Computed values

RuAl (ruthenium aluminide) (space group Pm-3m, cubic), unsupported (111) film with a thickness of 0.78 nm, made, 9 atomic layers, Al-terminated on both sides, ordered Cl adlayer of 6.5 atoms/nm² on the top surface, T = 300 K, transport along [10-1] by r²SCAN (remark: not checked against measurements) → ballistic conductance divided by width (G_b/W) 6.44 G₀/nm, area-normalized ballistic conductance 0.643 ×10¹⁵ S/m², specific ballistic conductance (G/A) divided by its bulk value 0.473, bulk-normalized conductivity (CRTA, same τ as bulk) 0.309, fraction of the adsorbate-free film's ballistic conductance along the same lattice direction 1.30
free-standing α-PbO2-type (Pbcn) TiO2(001) slab with 2 cation layers, indices in the a, b, c = 4.5, 5.5, 4.9 Å setting, adsorbate-free by r2SCAN+rVV10 (remark: not checked against measurements; the film left that phase as it relaxed, and what it became depends on the search) → avg. cation Bader charge, cation layer no. 1 from surface, avg. of both faces 2.28 e
amorphous indium gallium zinc oxide with an atomic ratio of In:Ga:Zn = 1:1:2, O atom (neighbours Ga at 1.80 Å (which has 4 O), Zn at 1.87 Å (4 O), In at 2.14 Å (6 O)), defect-free, melt-quenched sample 4, broadened by 1 eV, energy scale aligned to the experimental peak of ZnO by LAK with a full core hole on r2SCAN geometries (remark: not checked against measurements; a learned potential made the glass) → O K-edge XANES peak height (absolute cross section, peak 1 of 4) 1.05 Mb, O K-edge absorption cross section at the 2nd of 4 peaks 0.73 Mb, O K-edge XANES intensity at the top of peak 3 of 4 (as a cross section) 0.73 Mb, oxygen K-edge X-ray absorption cross section at peak 4 of 4 0.32 Mb
Sr in place of Hf paired with a vacancy of O at the 180° domain wall on (010) in polar orthorhombic (Pca21) HfO2, with the tetragonal pattern reversed and the polar layers in register, which is locally Pbca, charge 0, defect at (0, 0, 0) and (0.25, -0.25, -0.25) of the non-polar parent's cell, 3-fold O site, one defect per 53 Å² of wall, wall moving with oxygen crossing the cation plane by r2SCAN+rVV10 (remark: not checked against measurements) → total barrier to moving the same area of domain wall with no defect present 0.826 eV
LiAl3 (space group Pm-3m, cubic), V_Li defect by LAK + defect scattering theory (remark: not checked against measurements) → residual resistivity per atomic percent in the dilute limit 0.292 μΩ cm per at.%
(20-25)[1-210] symmetric tilt grain boundary in hcp Re by r²SCAN (remark: a lower structure may exist) → radius of the largest interstitial hole, to the nearest nucleus 2.14 Å
gas-phase dissociation CF3C≡CF⁻ → C3F3 + F⁻, parent molecule: tetrafluoropropyne by ωB97M-V//ωB97X-D3(BJ) (remark: not checked against measurements) → reaction energy for dissociation at 0 K 2.44 eV
bare Rh(111) facet, reaction Co(C5H5)(CO)* → Co(C5H5)* + CO* (further dissociation; following CoCp(CO)2 → Co(C5H5)(CO)* + CO*; the grafted Co is bonded to three Rh of the surface), periodic surface cell, 0.99 nm² by r2SCAN+rVV10 (remark: r2SCAN+rVV10's magnetism here may be an artefact) → change in activation barrier due to zero-point energy -0.02 eV, change in zero-point energy on reaction -0.03 eV